Ba3SrS2H4 in Cm by SOGGA11-X (remark: doubtful: it includes the strain energy of another functional's geometry) -> mixing enthalpy with respect to P3̄m1 Ba₂SH₂ and P3̄m1 Sr₂SH₂ 11.96 meV/atom